Relaxed structures from a DFT study of these cases:
- H2 adsorbed on a full inhibitor layer of pyridine (bound by pyridine → C5H4N* + ½ H2; 4.6 per nm²) on bare Mo(110)
- the reaction C5H4N* + H2 → pyridine + H* at a full inhibitor layer of pyridine (bound by pyridine → C5H4N* + ½ H2; 4.6 per nm²) on bare Mo(110)

They can include metastable forms and reference structures, such as a clean host or a free molecule. Learned potentials proposed many of the starting structures, and made any amorphous part.

A slab (C35H30Mo88N7), relaxed in r2SCAN+rVV10 with the first 44 atoms held:
160
Lattice="12.9631 0 0 -6.1003 11.8623 0 0 0 27.5" pbc="T T F"
Mo 6.482 0 6
Mo 9.15 0.539 6
Mo 11.819 1.078 6
Mo 1.525 1.618 6
Mo 4.194 2.157 6
Mo 6.863 2.696 6
Mo 9.532 3.235 6
Mo -0.762 3.774 6
Mo 1.906 4.314 6
Mo 4.575 4.853 6
Mo 7.244 5.392 6
Mo -3.05 5.931 6
Mo -0.381 6.47 6
Mo 2.288 7.01 6
Mo 4.957 7.549 6
Mo 7.625 8.088 6
Mo -2.669 8.627 6
Mo 0 9.166 6
Mo 2.669 9.706 6
Mo 5.338 10.245 6
Mo -4.957 10.784 6
Mo -2.288 11.323 6
Mo 0 0 8.223
Mo 2.669 0.539 8.223
Mo 5.338 1.078 8.223
Mo 8.007 1.618 8.223
Mo 10.676 2.157 8.223
Mo 0.381 2.696 8.223
Mo 3.05 3.235 8.223
Mo 5.719 3.774 8.223
Mo 8.388 4.314 8.223
Mo -1.906 4.853 8.223
Mo 0.763 5.392 8.223
Mo 3.431 5.931 8.223
Mo 6.1 6.47 8.223
Mo 8.769 7.01 8.223
Mo -1.525 7.549 8.223
Mo 1.144 8.088 8.223
Mo 3.813 8.627 8.223
Mo 6.482 9.166 8.223
Mo -3.813 9.706 8.223
Mo -1.144 10.245 8.223
Mo 1.525 10.784 8.223
Mo 4.194 11.323 8.223
Mo 6.452 0.009 10.416
Mo 6.876 2.696 10.447
Mo -0.772 3.783 10.403
Mo 4.972 7.537 10.439
Mo 7.623 8.112 10.447
Mo 5.309 10.26 10.439
Mo -2.285 11.288 10.433
Mo 9.14 0.538 10.48
Mo 11.83 1.084 10.491
Mo 1.551 1.612 10.454
Mo 4.172 2.165 10.465
Mo 9.544 3.249 10.472
Mo 1.88 4.299 10.494
Mo 4.563 4.839 10.464
Mo 7.241 5.388 10.47
Mo 9.889 5.958 10.46
Mo -0.383 6.478 10.48
Mo 2.282 7.018 10.453
Mo -2.656 8.63 10.46
Mo 0.017 9.178 10.483
Mo 2.676 9.687 10.451
Mo -4.974 10.77 10.475
Mo 5.37 1.075 12.54
Mo 2.625 0.508 12.581
Mo 8.017 1.636 12.629
Mo 10.675 2.145 12.644
Mo 5.741 3.793 12.647
Mo 8.362 4.3 12.643
Mo -1.83 4.834 12.631
Mo 0.783 5.392 12.645
Mo 3.399 5.876 12.608
Mo 6.058 6.488 12.587
Mo 8.773 7.004 12.584
Mo -1.507 7.561 12.623
Mo 3.805 8.68 12.61
Mo -1.147 10.226 12.642
Mo 4.211 11.329 12.617
Mo 6.855 11.823 12.627
Mo 0.342 2.663 12.699
Mo 1.152 8.015 12.673
Mo 6.454 9.126 12.661
Mo -3.741 9.761 12.714
Mo 1.53 10.832 12.657
Mo 3.166 3.199 12.773
C 6.814 0.605 14.236
C -2.651 6.248 14.196
C 2.813 10.079 14.239
C 1.199 1.423 14.251
C -1.309 3.314 14.262
N -0.199 4.223 14.292
N 5.101 5.415 14.251
N 9.11 5.492 14.32
N -0.004 11.228 14.273
N 2.575 1.776 14.357
C 4.044 4.462 14.373
N 2.38 8.724 14.362
C 7.23 9.34 14.655
N -4.375 9.482 14.763
H 6.378 6.793 15.168
H -1.125 7.284 15.317
H 3.579 11.771 15.347
H 12.487 0.621 15.369
C 0.59 0.821 15.398
H 4.355 1.614 15.431
C 5.569 6.093 15.361
C -2.079 6.766 15.395
H -0.699 9.649 15.427
C 3.299 10.724 15.421
C 7.08 1.225 15.498
C 3.298 1.37 15.46
H 7.574 2.192 15.478
H 10.229 2.282 15.504
C 11.105 2.926 15.525
C 0.295 4.623 15.519
H 1.133 5.306 15.463
C -0.271 10.643 15.496
H 7.687 4.668 15.586
C 8.57 5.296 15.566
H 2.209 7.046 15.575
C 2.508 8.087 15.574
C 3.528 4.311 15.703
H 2.707 3.626 15.846
H 5.418 9.078 15.774
C 6.491 9.192 15.842
H -2.693 9.634 15.94
C -3.765 9.487 15.954
C 1.312 0.549 16.53
C 2.706 0.796 16.545
C 5.056 5.927 16.606
C -2.669 6.588 16.617
C 3.348 10.079 16.626
C 6.724 0.655 16.689
C -1.334 3.333 16.715
C -0.215 4.204 16.704
C 9.11 5.822 16.703
C 2.949 8.719 16.699
C 0 11.244 16.683
C 3.997 5.008 16.783
C 7.121 9.156 17.076
C -4.459 9.314 17.137
H 0.824 0.123 17.396
H 3.316 0.533 17.4
H 5.463 6.507 17.425
H -2.214 6.999 17.511
H 3.693 10.598 17.513
H 6.926 1.162 17.625
H 0.233 4.559 17.624
H 2.995 8.167 17.629
H -0.243 10.732 17.605
H 11.189 3.014 17.652
H 8.632 5.629 17.654
H 6.549 3.79 17.841
H 3.554 4.856 17.761
H 6.538 9.027 17.984
H -3.923 9.31 18.078
H 7.126 3.622 18.28

A slab (C35H30Mo88N7), relaxed in r2SCAN+rVV10 with the first 44 atoms held:
160
Lattice="12.9631 0 0 -6.1003 11.8623 0 0 0 27.5" pbc="T T F"
Mo 6.482 0 6
Mo 9.15 0.539 6
Mo 11.819 1.078 6
Mo 1.525 1.618 6
Mo 4.194 2.157 6
Mo 6.863 2.696 6
Mo 9.532 3.235 6
Mo -0.762 3.774 6
Mo 1.906 4.314 6
Mo 4.575 4.853 6
Mo 7.244 5.392 6
Mo -3.05 5.931 6
Mo -0.381 6.47 6
Mo 2.288 7.01 6
Mo 4.957 7.549 6
Mo 7.625 8.088 6
Mo -2.669 8.627 6
Mo 0 9.166 6
Mo 2.669 9.706 6
Mo 5.338 10.245 6
Mo -4.957 10.784 6
Mo -2.288 11.323 6
Mo 0 0 8.223
Mo 2.669 0.539 8.223
Mo 5.338 1.078 8.223
Mo 8.007 1.618 8.223
Mo 10.676 2.157 8.223
Mo 0.381 2.696 8.223
Mo 3.05 3.235 8.223
Mo 5.719 3.774 8.223
Mo 8.388 4.314 8.223
Mo -1.906 4.853 8.223
Mo 0.763 5.392 8.223
Mo 3.431 5.931 8.223
Mo 6.1 6.47 8.223
Mo 8.769 7.01 8.223
Mo -1.525 7.549 8.223
Mo 1.144 8.088 8.223
Mo 3.813 8.627 8.223
Mo 6.482 9.166 8.223
Mo -3.813 9.706 8.223
Mo -1.144 10.245 8.223
Mo 1.525 10.784 8.223
Mo 4.194 11.323 8.223
Mo 6.47 0.005 10.444
Mo 6.877 2.693 10.44
Mo -0.77 3.795 10.416
Mo 2.282 7.015 10.448
Mo 4.966 7.533 10.449
Mo 7.622 8.107 10.449
Mo 5.303 10.257 10.433
Mo -2.282 11.29 10.437
Mo 9.137 0.537 10.478
Mo 11.83 1.087 10.484
Mo 1.55 1.615 10.451
Mo 4.177 2.163 10.462
Mo 9.547 3.246 10.469
Mo 1.886 4.303 10.5
Mo 4.564 4.839 10.463
Mo 7.244 5.384 10.461
Mo 9.893 5.964 10.459
Mo -0.384 6.472 10.472
Mo -2.659 8.634 10.459
Mo 0.019 9.181 10.481
Mo 2.68 9.691 10.455
Mo -4.976 10.77 10.477
Mo 2.615 0.52 12.583
Mo 5.386 1.076 12.552
Mo 8.025 1.643 12.627
Mo 10.678 2.132 12.632
Mo 5.733 3.787 12.63
Mo 8.402 4.306 12.612
Mo 0.794 5.398 12.643
Mo 3.4 5.886 12.635
Mo 6.073 6.473 12.594
Mo 8.754 7.02 12.575
Mo -1.518 7.555 12.62
Mo 1.143 8.064 12.624
Mo 3.831 8.64 12.609
Mo -1.181 10.251 12.628
Mo 4.182 11.317 12.626
Mo 6.85 11.815 12.607
Mo 0.341 2.678 12.692
Mo -1.848 4.828 12.652
Mo 6.466 9.118 12.657
Mo -3.753 9.777 12.74
Mo 1.524 10.811 12.696
Mo 3.163 3.214 12.771
C 6.877 0.637 14.25
C 1.175 1.418 14.229
C -2.615 6.425 14.212
C 3.157 10.125 14.25
C -1.243 3.318 14.262
N -0.158 4.259 14.298
N 5.26 5.309 14.284
N 9.3 5.459 14.269
N 2.129 9.131 14.294
N -0.098 11.369 14.271
N 2.544 1.79 14.36
C 4.104 4.47 14.38
C 7.188 9.232 14.672
N -4.429 9.457 14.797
H 3.727 7.226 15.107
H 6.745 6.402 15.248
H 12.464 0.552 15.29
C 0.562 0.77 15.347
C 5.895 5.751 15.422
H -1.301 7.617 15.426
H -1.09 9.962 15.419
C 7.179 1.238 15.508
C 3.248 1.386 15.474
H 4.299 1.65 15.47
H 7.826 2.109 15.494
H 10.377 2.183 15.507
C 11.219 2.872 15.524
H 8.048 4.303 15.456
C 0.347 4.654 15.521
C 8.836 5.046 15.497
H 1.16 5.371 15.465
C -2.111 6.894 15.461
H 0.906 7.935 15.475
C 1.647 8.726 15.52
C 3.608 10.642 15.501
C -0.519 10.879 15.489
H 4.408 11.377 15.475
C 3.642 4.24 15.716
H 2.723 3.688 15.838
H 5.389 8.798 15.761
C 6.448 8.992 15.846
H 3.721 7.237 15.858
C -3.842 9.461 15.999
H -2.784 9.674 16.014
C 1.263 0.492 16.489
C 2.646 0.784 16.54
C 6.688 0.762 16.695
C -1.204 3.266 16.712
C -0.125 4.185 16.705
C 5.477 5.445 16.68
C 9.319 5.52 16.678
C -2.603 6.474 16.664
C 2.084 9.239 16.7
C 3.089 10.236 16.698
C -0.227 11.47 16.677
C 4.302 4.677 16.831
C 7.061 8.968 17.088
C -4.534 9.214 17.171
H 0.769 0.031 17.335
H 3.243 0.529 17.405
H 6.029 5.833 17.527
H 6.921 1.26 17.629
H 11.361 2.893 17.649
H 0.328 4.529 17.627
H 8.902 5.149 17.606
H -2.2 6.864 17.591
H 1.661 8.868 17.625
H 3.46 10.649 17.629
H -0.606 11.03 17.592
H 3.91 4.452 17.817
H 6.478 8.767 17.982
H -4.006 9.219 18.116

A slab (C35H28Mo88N7), relaxed in r2SCAN+rVV10 with the first 44 atoms held:
158
Lattice="12.9631 0 0 -6.1003 11.8623 0 0 0 27.5" pbc="T T F"
Mo 6.482 0 6
Mo 9.15 0.539 6
Mo 11.819 1.078 6
Mo 1.525 1.618 6
Mo 4.194 2.157 6
Mo 6.863 2.696 6
Mo 9.532 3.235 6
Mo -0.762 3.774 6
Mo 1.906 4.314 6
Mo 4.575 4.853 6
Mo 7.244 5.392 6
Mo -3.05 5.931 6
Mo -0.381 6.47 6
Mo 2.288 7.01 6
Mo 4.957 7.549 6
Mo 7.625 8.088 6
Mo -2.669 8.627 6
Mo 0 9.166 6
Mo 2.669 9.706 6
Mo 5.338 10.245 6
Mo -4.957 10.784 6
Mo -2.288 11.323 6
Mo 0 0 8.223
Mo 2.669 0.539 8.223
Mo 5.338 1.078 8.223
Mo 8.007 1.618 8.223
Mo 10.676 2.157 8.223
Mo 0.381 2.696 8.223
Mo 3.05 3.235 8.223
Mo 5.719 3.774 8.223
Mo 8.388 4.314 8.223
Mo -1.906 4.853 8.223
Mo 0.763 5.392 8.223
Mo 3.431 5.931 8.223
Mo 6.1 6.47 8.223
Mo 8.769 7.01 8.223
Mo -1.525 7.549 8.223
Mo 1.144 8.088 8.223
Mo 3.813 8.627 8.223
Mo 6.482 9.166 8.223
Mo -3.813 9.706 8.223
Mo -1.144 10.245 8.223
Mo 1.525 10.784 8.223
Mo 4.194 11.323 8.223
Mo 6.453 0.01 10.416
Mo 6.875 2.695 10.446
Mo -0.774 3.784 10.408
Mo 4.972 7.537 10.439
Mo 7.624 8.111 10.447
Mo 5.309 10.259 10.439
Mo -2.283 11.288 10.433
Mo 9.139 0.537 10.479
Mo 11.829 1.084 10.492
Mo 1.55 1.612 10.454
Mo 4.171 2.165 10.464
Mo 9.544 3.248 10.471
Mo 1.88 4.299 10.494
Mo 4.562 4.839 10.464
Mo 7.242 5.388 10.467
Mo 9.89 5.959 10.459
Mo -0.383 6.478 10.48
Mo 2.283 7.018 10.454
Mo -2.656 8.631 10.461
Mo 0.017 9.178 10.483
Mo 2.676 9.687 10.451
Mo -4.973 10.77 10.474
Mo 5.371 1.075 12.54
Mo 2.627 0.508 12.581
Mo 8.023 1.633 12.626
Mo 10.678 2.142 12.646
Mo 5.741 3.791 12.64
Mo 8.371 4.301 12.632
Mo -1.833 4.83 12.632
Mo 0.787 5.39 12.646
Mo 3.401 5.874 12.61
Mo 6.06 6.486 12.587
Mo 8.767 7.01 12.582
Mo -1.513 7.553 12.625
Mo 3.805 8.679 12.61
Mo -1.147 10.226 12.643
Mo 4.213 11.327 12.617
Mo 6.856 11.82 12.627
Mo 0.345 2.663 12.699
Mo 1.151 8.011 12.676
Mo 6.455 9.127 12.662
Mo -3.74 9.764 12.716
Mo 1.531 10.829 12.66
Mo 3.168 3.199 12.774
C 6.823 0.61 14.232
C 1.197 1.419 14.249
C -2.637 6.291 14.203
C 2.812 10.075 14.241
C -1.3 3.313 14.263
N -0.192 4.224 14.294
N 5.115 5.405 14.252
N 9.145 5.497 14.301
N -0.002 11.238 14.275
N 2.572 1.776 14.358
C 4.052 4.46 14.374
N 2.386 8.717 14.361
C 7.224 9.326 14.659
N -4.38 9.472 14.761
H 6.416 6.757 15.173
H 12.488 0.602 15.362
C 0.59 0.807 15.392
H 4.351 1.617 15.433
C 5.603 6.062 15.365
C -2.079 6.774 15.424
H -1.142 7.324 15.364
H -0.703 9.671 15.442
C 3.297 10.719 15.425
H 3.572 11.767 15.353
C 7.086 1.241 15.489
C 3.295 1.368 15.459
H 7.587 2.204 15.459
H 10.248 2.267 15.505
C 11.121 2.915 15.526
C 0.304 4.622 15.52
H 7.725 4.616 15.531
H 1.138 5.31 15.464
C 8.603 5.252 15.539
C -0.275 10.665 15.503
H 2.23 7.033 15.568
C 2.521 8.077 15.57
C 3.544 4.302 15.705
H 2.714 3.628 15.847
H 5.419 9.051 15.785
C 6.491 9.167 15.849
C -3.765 9.47 15.95
H -2.694 9.622 15.932
C 1.313 0.53 16.522
C 2.705 0.784 16.54
C 5.104 5.882 16.615
C -2.661 6.534 16.638
C 3.347 10.071 16.629
C 6.718 0.688 16.684
C -1.313 3.318 16.716
C -0.2 4.195 16.706
C 9.131 5.746 16.695
C 2.956 8.709 16.697
C -0.009 11.278 16.686
C 4.034 4.976 16.79
C 7.127 9.124 17.079
C -4.453 9.285 17.135
H 0.826 0.094 17.385
H 3.316 0.519 17.393
H 5.528 6.446 17.437
H -2.214 6.921 17.546
H 3.688 10.59 17.517
H 6.915 1.205 17.616
H 0.25 4.55 17.625
H 8.653 5.511 17.638
H 3.006 8.153 17.625
H -0.259 10.775 17.611
H 11.216 2.99 17.653
H 3.599 4.816 17.77
H 6.549 8.986 17.988
H -3.912 9.277 18.074

A slab (C35H28Mo88N7), relaxed in r2SCAN+rVV10 with the first 44 atoms held:
158
Lattice="12.9631 0 0 -6.1003 11.8623 0 0 0 27.5" pbc="T T F"
Mo 6.482 0 6
Mo 9.15 0.539 6
Mo 11.819 1.078 6
Mo 1.525 1.618 6
Mo 4.194 2.157 6
Mo 6.863 2.696 6
Mo 9.532 3.235 6
Mo -0.762 3.774 6
Mo 1.906 4.314 6
Mo 4.575 4.853 6
Mo 7.244 5.392 6
Mo -3.05 5.931 6
Mo -0.381 6.47 6
Mo 2.288 7.01 6
Mo 4.957 7.549 6
Mo 7.625 8.088 6
Mo -2.669 8.627 6
Mo 0 9.166 6
Mo 2.669 9.706 6
Mo 5.338 10.245 6
Mo -4.957 10.784 6
Mo -2.288 11.323 6
Mo 0 0 8.223
Mo 2.669 0.539 8.223
Mo 5.338 1.078 8.223
Mo 8.007 1.618 8.223
Mo 10.676 2.157 8.223
Mo 0.381 2.696 8.223
Mo 3.05 3.235 8.223
Mo 5.719 3.774 8.223
Mo 8.388 4.314 8.223
Mo -1.906 4.853 8.223
Mo 0.763 5.392 8.223
Mo 3.431 5.931 8.223
Mo 6.1 6.47 8.223
Mo 8.769 7.01 8.223
Mo -1.525 7.549 8.223
Mo 1.144 8.088 8.223
Mo 3.813 8.627 8.223
Mo 6.482 9.166 8.223
Mo -3.813 9.706 8.223
Mo -1.144 10.245 8.223
Mo 1.525 10.784 8.223
Mo 4.194 11.323 8.223
Mo 6.448 0.007 10.423
Mo 11.812 1.122 10.445
Mo -0.782 3.788 10.417
Mo 9.888 5.959 10.435
Mo 2.281 7.015 10.446
Mo 4.967 7.529 10.43
Mo 7.6 8.108 10.431
Mo -2.639 8.613 10.433
Mo 2.682 9.691 10.446
Mo 9.15 0.536 10.475
Mo 1.538 1.611 10.503
Mo 4.151 2.15 10.48
Mo 6.875 2.686 10.45
Mo 9.533 3.259 10.468
Mo 1.871 4.297 10.504
Mo 4.564 4.83 10.457
Mo 7.241 5.387 10.462
Mo -0.38 6.473 10.486
Mo 0.024 9.177 10.49
Mo 5.345 10.264 10.474
Mo -4.947 10.796 10.454
Mo -2.288 11.295 10.458
Mo 5.356 1.068 12.566
Mo 8.031 1.636 12.616
Mo 10.721 2.145 12.627
Mo 5.747 3.783 12.641
Mo 8.383 4.3 12.616
Mo -1.88 4.86 12.641
Mo 0.78 5.395 12.644
Mo 3.402 5.882 12.597
Mo 6.068 6.485 12.58
Mo 8.766 7.006 12.581
Mo -1.535 7.564 12.624
Mo 3.794 8.664 12.572
Mo 6.473 9.107 12.614
Mo -3.816 9.683 12.56
Mo 4.236 11.329 12.641
Mo 1.163 7.999 12.686
Mo -1.088 10.213 12.65
Mo 1.544 10.83 12.653
Mo 6.806 11.804 12.664
Mo 2.67 0.472 12.777
Mo 0.404 2.625 12.758
Mo 3.194 3.21 12.778
C 6.777 0.565 14.22
C -2.661 6.415 14.235
C 2.866 10.086 14.21
C 7.538 10.487 14.201
C -1.306 3.326 14.252
N -0.261 4.304 14.284
N 5.162 5.43 14.264
N 9.2 5.508 14.285
N 0.068 11.129 14.318
C 4.039 4.552 14.36
N 2.425 8.736 14.36
N -4.044 10.823 14.361
C 1.318 1.721 14.461
N 2.705 1.899 14.474
H 5.877 9.453 15.149
H 6.524 6.694 15.217
C 6.945 9.653 15.204
H 3.764 11.764 15.244
C 3.494 10.713 15.332
C 7.15 1.201 15.447
H 7.548 2.209 15.379
H 7.803 4.507 15.449
C 5.669 6.047 15.392
H 4.529 1.781 15.47
H 10.223 2.288 15.481
C 11.06 2.982 15.506
C 0.159 4.788 15.507
C 8.636 5.199 15.499
H 0.955 5.52 15.451
C -2.2 6.925 15.484
H -1.342 7.591 15.461
H -0.399 9.518 15.543
C -3.365 10.372 15.459
H -2.343 10.714 15.539
C 3.461 1.633 15.59
H 2.334 7.064 15.59
C 2.668 8.093 15.55
C -0.011 10.529 15.56
H -0.329 1.049 15.693
C 0.733 1.248 15.679
C 3.46 4.463 15.668
H 2.555 3.885 15.777
C 7.663 9.227 16.302
C -3.952 9.609 16.435
C 3.705 10.043 16.508
C 5.136 5.883 16.631
C 3.275 8.698 16.614
C 6.989 0.6 16.665
C -1.463 3.483 16.695
C -0.386 4.404 16.69
C 9.083 5.71 16.681
C -2.784 6.598 16.676
C 0.356 11.148 16.713
C 1.484 1.062 16.806
C 2.889 1.249 16.764
C 3.981 5.081 16.771
H 7.181 8.632 17.07
H -3.367 9.324 17.299
H 4.181 10.538 17.347
H 5.583 6.396 17.473
H 3.415 8.134 17.527
H 3.514 1.062 17.629
H 7.261 1.117 17.577
H 11.031 3.19 17.626
H 0 4.827 17.608
H 8.59 5.42 17.601
H -2.405 7.01 17.604
H 1.009 0.734 17.724
H 3.499 4.966 17.736
H 0.252 10.618 17.652

A slab (C30H25Mo88N6), relaxed in r2SCAN+rVV10 with the first 44 atoms held:
149
Lattice="12.9631 0 0 -6.1003 11.8623 0 0 0 27.5" pbc="T T F"
Mo 6.482 0 6
Mo 9.15 0.539 6
Mo 11.819 1.078 6
Mo 1.525 1.618 6
Mo 4.194 2.157 6
Mo 6.863 2.696 6
Mo 9.532 3.235 6
Mo -0.762 3.774 6
Mo 1.906 4.314 6
Mo 4.575 4.853 6
Mo 7.244 5.392 6
Mo -3.05 5.931 6
Mo -0.381 6.47 6
Mo 2.288 7.01 6
Mo 4.957 7.549 6
Mo 7.625 8.088 6
Mo -2.669 8.627 6
Mo 0 9.166 6
Mo 2.669 9.706 6
Mo 5.338 10.245 6
Mo -4.957 10.784 6
Mo -2.288 11.323 6
Mo 0 0 8.223
Mo 2.669 0.539 8.223
Mo 5.338 1.078 8.223
Mo 8.007 1.618 8.223
Mo 10.676 2.157 8.223
Mo 0.381 2.696 8.223
Mo 3.05 3.235 8.223
Mo 5.719 3.774 8.223
Mo 8.388 4.314 8.223
Mo -1.906 4.853 8.223
Mo 0.763 5.392 8.223
Mo 3.431 5.931 8.223
Mo 6.1 6.47 8.223
Mo 8.769 7.01 8.223
Mo -1.525 7.549 8.223
Mo 1.144 8.088 8.223
Mo 3.813 8.627 8.223
Mo 6.482 9.166 8.223
Mo -3.813 9.706 8.223
Mo -1.144 10.245 8.223
Mo 1.525 10.784 8.223
Mo 4.194 11.323 8.223
Mo 6.452 0.011 10.418
Mo 1.548 1.597 10.447
Mo 6.87 2.7 10.448
Mo -0.758 3.774 10.384
Mo 4.985 7.544 10.443
Mo 7.626 8.118 10.446
Mo 2.675 9.688 10.45
Mo 5.302 10.262 10.439
Mo -2.282 11.287 10.442
Mo 9.135 0.542 10.484
Mo 11.82 1.079 10.49
Mo 4.165 2.16 10.452
Mo 9.546 3.25 10.474
Mo 1.874 4.292 10.483
Mo 4.56 4.842 10.458
Mo 7.251 5.4 10.462
Mo 9.895 5.96 10.454
Mo -0.382 6.481 10.482
Mo 2.285 7.007 10.466
Mo -2.655 8.631 10.464
Mo 0.019 9.174 10.491
Mo -4.974 10.772 10.479
Mo 2.617 0.519 12.589
Mo 5.357 1.095 12.556
Mo 8.005 1.648 12.629
Mo 10.663 2.169 12.647
Mo 5.712 3.802 12.607
Mo -1.866 4.86 12.617
Mo 3.408 5.843 12.605
Mo 6.055 6.489 12.585
Mo 8.794 7.001 12.583
Mo 3.815 8.659 12.617
Mo -1.149 10.233 12.649
Mo 4.208 11.333 12.619
Mo 6.842 11.84 12.626
Mo 0.297 2.672 12.672
Mo 3.1 3.194 12.664
Mo 8.319 4.318 12.658
Mo 0.791 5.389 12.673
Mo -1.483 7.583 12.65
Mo 1.156 8.012 12.683
Mo 6.464 9.131 12.667
Mo -3.751 9.754 12.725
Mo 1.537 10.84 12.658
H 5.02 5.347 13.743
C 6.8 0.599 14.235
C 1.178 1.403 14.235
C -2.708 6.058 14.213
C 2.834 10.076 14.233
N 2.499 1.926 14.341
C -1.283 3.469 14.263
N -0.027 4.161 14.323
N 8.928 5.573 14.347
N -0.014 11.222 14.282
N 2.368 8.735 14.367
C 7.237 9.205 14.672
N -4.391 9.49 14.778
H -1.05 6.938 15.299
H 3.683 11.745 15.322
H 12.546 0.463 15.362
C 0.612 0.811 15.405
C -2.091 6.628 15.37
C 3.375 10.705 15.401
C 7.077 1.228 15.49
C 3.201 1.777 15.516
H 4.209 2.176 15.499
H 7.563 2.199 15.459
H 10.114 2.61 15.473
C 11.093 3.081 15.509
H 1.556 4.812 15.502
H -0.708 9.65 15.45
C -0.274 10.643 15.51
C 0.579 4.343 15.551
H 7.271 5.284 15.565
C 8.283 5.676 15.555
H 2.081 7.092 15.602
C 2.467 8.105 15.586
H 5.471 8.706 15.786
C 6.517 8.975 15.857
C -3.798 9.628 15.97
H -2.749 9.897 15.956
C 1.32 0.722 16.573
C 2.649 1.208 16.625
C -2.755 6.695 16.566
C 3.435 10.056 16.604
C 6.729 0.664 16.686
C -1.263 3.324 16.706
C 0.006 3.96 16.721
C 8.885 6.201 16.66
C 2.965 8.722 16.696
C 0.006 11.253 16.691
C 7.128 9.101 17.093
C -4.489 9.455 17.155
H -2.262 7.098 17.443
H 0.862 0.288 17.453
H 3.239 1.138 17.531
H 3.826 10.561 17.48
H 6.935 1.178 17.618
H 11.219 3.043 17.635
H 8.338 6.242 17.592
H 2.988 8.183 17.635
H -0.235 10.748 17.617
H 0.531 4.139 17.651
H 6.559 8.934 18.003
H -3.973 9.582 18.099

A slab (C30H25Mo88N6), relaxed in r2SCAN+rVV10 with the first 44 atoms held:
149
Lattice="12.9631 0 0 -6.1003 11.8623 0 0 0 27.5" pbc="T T F"
Mo 6.482 0 6
Mo 9.15 0.539 6
Mo 11.819 1.078 6
Mo 1.525 1.618 6
Mo 4.194 2.157 6
Mo 6.863 2.696 6
Mo 9.532 3.235 6
Mo -0.762 3.774 6
Mo 1.906 4.314 6
Mo 4.575 4.853 6
Mo 7.244 5.392 6
Mo -3.05 5.931 6
Mo -0.381 6.47 6
Mo 2.288 7.01 6
Mo 4.956 7.549 6
Mo 7.625 8.088 6
Mo -2.669 8.627 6
Mo 0 9.166 6
Mo 2.669 9.706 6
Mo 5.338 10.245 6
Mo -4.956 10.784 6
Mo -2.288 11.323 6
Mo 0 0 8.223
Mo 2.669 0.539 8.223
Mo 5.338 1.078 8.223
Mo 8.007 1.618 8.223
Mo 10.676 2.157 8.223
Mo 0.381 2.696 8.223
Mo 3.05 3.235 8.223
Mo 5.719 3.774 8.223
Mo 8.388 4.314 8.223
Mo -1.906 4.853 8.223
Mo 0.763 5.392 8.223
Mo 3.431 5.931 8.223
Mo 6.1 6.47 8.223
Mo 8.769 7.01 8.223
Mo -1.525 7.549 8.223
Mo 1.144 8.088 8.223
Mo 3.813 8.627 8.223
Mo 6.482 9.166 8.223
Mo -3.813 9.706 8.223
Mo -1.144 10.245 8.223
Mo 1.525 10.784 8.223
Mo 4.194 11.323 8.223
Mo 6.452 0.011 10.42
Mo 1.546 1.599 10.442
Mo -0.756 3.772 10.383
Mo 4.98 7.545 10.439
Mo 2.676 9.691 10.45
Mo 5.302 10.261 10.444
Mo -2.286 11.288 10.439
Mo 9.135 0.545 10.484
Mo 11.821 1.079 10.491
Mo 4.162 2.161 10.454
Mo 6.874 2.707 10.451
Mo 9.549 3.249 10.477
Mo 1.875 4.291 10.487
Mo 4.562 4.848 10.459
Mo 7.254 5.4 10.455
Mo 9.896 5.958 10.456
Mo -0.381 6.481 10.478
Mo 2.29 7.014 10.464
Mo 7.626 8.118 10.45
Mo -2.653 8.632 10.465
Mo 0.02 9.176 10.488
Mo -4.974 10.772 10.48
Mo 5.354 1.088 12.543
Mo 2.627 0.528 12.586
Mo 8.008 1.649 12.629
Mo 10.654 2.166 12.647
Mo 5.751 3.836 12.603
Mo -1.864 4.857 12.614
Mo 3.436 5.869 12.615
Mo 6.062 6.499 12.559
Mo 8.802 7.012 12.585
Mo -1.49 7.582 12.646
Mo 3.82 8.64 12.628
Mo 4.202 11.324 12.62
Mo 6.845 11.841 12.624
Mo 0.303 2.679 12.673
Mo 3.103 3.203 12.675
Mo 8.305 4.328 12.679
Mo 0.781 5.399 12.657
Mo 1.158 8.018 12.676
Mo 6.477 9.138 12.673
Mo -3.742 9.758 12.73
Mo -1.148 10.234 12.655
Mo 1.532 10.842 12.656
H 4.164 4.364 13.782
C 6.769 0.589 14.233
C 1.184 1.407 14.234
C -2.701 6.057 14.215
C 2.852 10.085 14.23
N 2.505 1.921 14.348
C -1.273 3.474 14.261
N -0.017 4.164 14.318
N -0.005 11.191 14.295
N 8.933 5.583 14.356
N 2.365 8.747 14.36
C 7.259 9.228 14.678
N -4.368 9.508 14.784
H 12.54 0.471 15.348
H -1.03 6.921 15.294
H 3.704 11.744 15.329
C 0.609 0.808 15.396
H 7.524 2.207 15.44
C -2.075 6.623 15.369
C 3.388 10.706 15.403
C 7.065 1.223 15.481
C 3.202 1.758 15.523
H 4.211 2.157 15.513
H 10.125 2.617 15.474
C 11.105 3.085 15.507
C 0.594 4.343 15.544
H 1.574 4.805 15.491
H -0.647 9.607 15.477
C -0.228 10.607 15.526
H 7.276 5.316 15.579
C 8.291 5.698 15.564
H 2.071 7.1 15.589
C 2.464 8.111 15.576
H 5.491 8.739 15.793
C 6.539 9.001 15.863
C -3.77 9.636 15.975
H -2.72 9.899 15.958
C 1.312 0.707 16.567
C 2.644 1.182 16.626
C -2.734 6.699 16.568
C 3.444 10.051 16.603
C 6.757 0.65 16.684
C -1.248 3.329 16.703
C 0.022 3.963 16.715
C 8.901 6.22 16.666
C 2.969 8.718 16.688
C 0.061 11.226 16.702
C 7.154 9.118 17.099
C -4.46 9.463 17.161
H 0.848 0.272 17.442
H -2.233 7.099 17.442
H 3.23 1.102 17.533
H 3.839 10.55 17.481
H 6.969 1.169 17.611
H 11.235 3.049 17.633
H 0.551 4.139 17.643
H 8.357 6.268 17.6
H 2.993 8.172 17.623
H -0.152 10.718 17.634
H 6.585 8.952 18.009
H -3.943 9.583 18.105
